With r2SCAN, we obtain for TmZn5 [P6/mmm] a shear modulus of 60 GPa and a Young's modulus of 148 GPa. Calculations on monoclinic Rb2HfSe3 [C2/c] with r²SCAN+rVV10 yield a shear modulus of 9.8 GPa and a Young's modulus of 25.9 GPa. With r2SCAN, we obtain for tetragonal ordered Cs0.5Rb0.5N3 [P4/mbm] a shear modulus of 7 GPa and a Young's modulus of 20 GPa. Calculations on tetragonal TiReOsSb [P4/nmm] with r²SCAN+rVV10 yield a shear modulus of 121 GPa and a Young's modulus of 313 GPa.